First-principles data

Ga₂AlN₃ (space group P6₃mc) was studied in PBE+D4, where its direction-averaged hole mass m_h (harmonic mean) equals 0.575 m_e.